Computed values

| Formula | Space group | Case | Method | Remark | Formation energy [eV] |
|---|---|---|---|---|---|
| ordered In0.5Ga0.375Al0.125N | Cm | neutral Ga vacancy (site 3 of 3), 32-atom host supercell, chemical potentials taken from the elemental phases | DFT (PBEsol) | - | 7.54 |
| MgAgAs-type YAuPb | - | neutral Y-on-Pb antisite defect, 24-atom host supercell, chemical potentials taken from the elemental phases | DFT (PBEsol) | - | 1.42 |
| InAl4Sb5 | Cm | neutral Al vacancy (site 1 of 4), 30-atom cell, from the pure elements | DFT (PBE) | doubtful | 2.36 |
| KAg3Se2 (potassium silver selenide) | C2/m | neutral Ag vacancy (next to 7 Ag and 3 Se), 36-atom host supercell, chemical potentials taken from the elemental phases | rSCAN | doubtful: it includes the strain energy of another functional's geometry | 0.67 |
| 2H-molybdenum diselenide | P6_3/mmc | neutral Mo vacancy, +3.6% biaxial (0001) strain, 24-atom supercell, Mo-rich conditions | DFT-LDA | doubtful: it includes the strain energy of another functional's geometry | 5.24 |
| ordered Ge0.7Si0.3 | Cm | neutral Si vacancy (site 3 of 3), 30-atom cell, Ge-rich growth conditions | DFT (r2SCAN) | doubtful: it includes the strain energy of another functional's geometry | 3.18 |
| In2GaSb3 (indium gallium antimonide) | P3m1 | neutral In-on-Sb antisite defect (next to 4 In), 24-atom host supercell, chemical potentials taken from the elemental phases | PBE+D3 | doubtful: it includes the strain energy of another functional's geometry | 1.17 |
| SnSi5Ge6 | P3m1 | neutral Ge vacancy (site 2 of 6), 48-atom host supercell, chemical potentials taken from the elemental phases | r2SCAN+rVV10 | doubtful: it includes the strain energy of another functional's geometry | 1.41 |